Computed values

crystal  space group  system  method  result
tetragonal Co2HfSi2  I4/mmm  Zn-on-Co substitution (ZnCo), 1-in-10 replacement  r2SCAN  substitution energy 1.6 eV
hexagonal Ba2Ag2AsSb  P-6m2  (11-20)-oriented surface, film thickness 7.0 Å  HSE06  theoretical smallest direct gap 0.590 eV